With r²SCAN, we obtain for O vacancy decorated with 2 F atoms near the amorphous HfO₂/amorphous InGa₃Zn₂O₈ interface (0.1 Å into the a-HfO₂ from interface 2) (remark: one site in one model; the defect moves or rebonds away from this site; a lower structure may be missing; includes a wider rearrangement of the stack; not checked against measurements) a dissociation energy into 2 separate interstitial F atoms 4.0 Å into amorphous HfO₂ (positive if bound), Fermi level at the valence band maximum of amorphous InGa₃Zn₂O₈ of 0.05 eV.